First-principles data

HfWN$_2$ (No. 187), +6.75% shear strain between [0001] and [11-20]; PBE; density of states within about 0.2 eV of the Fermi level 0.167 states/eV per atom; mean Fermi velocity 2.554 10⁵ m/s; energy relative to the unstrained cell 27.74 meV/atom; shear stress 11.57 GPa